Simulation summary

compound & space group & system & functional & remark & result \\
\hline
alpha-Al$_2$O$_3$ & R-3c & Zr-on-Al substitution paired with H in an interstitial position, charge -1, spin 1/2, about C1 symmetry, nucleus: H with 1 Al at 1.68 Å and 1 Zr at 1.77 Å, part of the defect, 1.77 Å from the atom with the most spin & HSE06 & - & ¹H Fermi contact coupling -22.4 MHz; ¹H dipolar hyperfine coupling T (A∥ = a$_{iso}$ + 2T) 7.20 MHz; local spin population from Voronoi analysis 0.054 electrons; s-orbital spin population in the atom's PAW sphere -0.005 electrons; net p-electron spin within the atom's projector augmented-wave sphere 0.001 electrons \\
Ga-Zn-O in the amorphous phase (Ga:Zn at. ratio 5:1) & - & Ga atom (with a share of the trapped electrons; neighbours O at 1.86, 1.90 and 1.94 Å; nearest metal Ga at 2.46 Å; 1.56 Å from the defect) at an O vacancy (charge 0; the missing O was bonded to 3 Ga and 1 Zn; nearest metals Ga at 1.6 Å, Ga at 1.8 Å, Ga at 2.1 Å, Zn at 2.7 Å and Ga at 3.5 Å) & r2SCAN & not checked against measurements; a learned potential made the glass; with the core hole its sign may differ & initial-state Ga 1s core-level shift (CLS) from the mean Ga binding energy in the defect-free film 0.06 eV; initial-state contribution to the Ga 1s binding energy shift, referenced to the same atom with no defect present -0.05 eV \\
W(CO)$_6$ on clean monoclinic HfO$_2$(001) & - & molecular adsorbate, areal density 0.95 nm⁻² & r2SCAN+rVV10 & the surface is metastable, as it has a lower form; a bond of the surface opens & d$_{min}$(O_ads-Hf_surf) 2.09 Å; d$_{min}$(C_ads-O_surf) 1.27 Å; largest change in carbon-oxygen bond length on adsorption 0.227 Å; largest change in tungsten-carbon bond length on adsorption 0.135 Å \\
3C-SiC & F-43m & Zn on Si's site, 3C polytype, charge +1, spin 3/2, about Td symmetry, nucleus: Si with 4 C at 1.88 to 1.89 Å, 4.64 Å from the atom with the most spin, mean of 12 alike & PBEsol on HSE06 geometries & the isotropic part lacks core polarization & Fermi-contact hyperfine coupling a for silicon-29 0.39 MHz; axial component b of the ²⁹Si hyperfine tensor (A∥ = a + 2b) -0.38 MHz \\
(101) face of alpha-cristobalite SiO$_2$ carrying 4.9 hydroxyls per square nanometre as single silanols & - & O atom (in BrHOSb; bonded to H and Sb; accepting an H bond from O, donating an H bond to O) of the adsorbed product of the step O-SbBr2* + H2O → O-SbBr(OH)* + HBr (earlier: SbBr3 binds at O-H and loses Br as HBr), areal coverage of 0.61 per square nanometer & HSE06 ΔSCF on r2SCAN+rVV10 geometries & its lab check passed, but had no case like this; the product may have lower forms; less sure, as electrons probably drifted into a level that the hole pulls down & O 1s binding energy (referenced to the vacuum level of the adsorbate-free surface, calibrated to one measured line) 537.79 eV; O 1s chemical shift referenced to the substrate's own O 1s line -0.16 eV \\
H-terminated Ge(100)-(2×1) with one H per dimer atom & - & reaction Ge-H* + BCl3 → Ge-Cl* + BHCl2 (ligand's swap with surface hydrogen), slab model with a 1.28 nm² lateral cell & ωB97M-V//r2SCAN+rVV10 with a CCSD(T) cluster correction & not checked against measurements & pre-reaction adsorption energy, negative when bound -0.23 eV; energy of reaction between isolated reactants and isolated products -0.07 eV; ΔE$_{rxn}$ from the separated reactants to the adsorbed products, prior to desorption -0.39 eV; E$_{des}$ of the gaseous product 0.32 eV \\
reaction N$_2$H$_4$* + F* → NH$_2$NH* + HF* on Ru(0001) precovered with 11.8 F per nm² & - & slab area 1.02 × 10⁻¹⁴ cm² per cell & harmonic transition-state theory on RPBE//rev-vdW-DF2 & - & lg(k$_f$/s⁻¹) at 200 °C, site-normalised, unit coverages 0.8; lg(k$_f$/s⁻¹) at 300 °C, site-normalised, unit coverages 3.0; lg(k$_f$/s⁻¹) at 400 °C, site-normalised, unit coverages 4.5 \\
bare Rh(111) & - & band of the antisymmetric C-H stretch of CH3 bonded to N (2 modes per cell) at the reacting site before the step NMe2* + H* → HNMe2 (earlier: HNMe2 dissociates at a bond to H), 1.0 nm² cell & rev-vdW-DF2 & such values missed their lab check in r2SCAN+rVV10 & intensity-weighted mean harmonic frequency 2961 cm^-1 \\
the gas-phase oxidative addition CuCp + HCl → CuHCpCl & - & - & PW6B95-D3(BJ) on a saddle from the learned potential OrbMol-v2 & not checked against measurements; DFT didn't confirm this saddle & singlet transition-state energy without ZPE relative to the free reactants -28.8 kJ mol⁻¹ \\
InGaZnO4 & P2/m & Li on Zn's site next to Mg on Zn's site, Ga and Zn ordered in rows, charge +1, spin 1, about Cs symmetry, nucleus: In with 6 O at 2.15 to 2.26 Å, 3.1 Å from the atom with the most spin, mean of 2 alike & HSE06 & the isotropic part lacks core polarization & indium-115 isotropic HFC constant -14.2 MHz; axial hyperfine parameter b for indium-115 (with A∥ = a + 2b) -0.38 MHz \\
TiC & Fm-3m & Cl trapped at a vacancy of Ti & RPBE on rescaled r2SCAN geometries & not checked against measurements; the lowest interstitial has a host atom off its site, which may take a high barrier to reach; the lone vacancy reconstructs, with host C displaced off the lattice sites & common logarithm of the vacancy content per matrix atom that puts half of the Cl in Cl–vacancy complexes at 100 °C -48.1; common logarithm of the vacancy content per matrix atom that puts half of the Cl in Cl–vacancy complexes at 400 °C -26.2; common logarithm of the vacancy content per matrix atom that puts half of the Cl in Cl–vacancy complexes at 800 °C -16.0 \\
bixbyite In$_2$O$_3$ & Ia-3 & N-on-O substitution paired with a Si-on-In substitution, charge +4, C1 symmetry, local vibrational mode: the 2nd highest of 6 found about its light atoms, mainly a stretch of O-Si & HSE06 at r2SCAN's lattice & its lab check passed, but had no case like this; the defect has a further local mode, which wasn't calculated & harmonic frequency 992 cm^-1 \\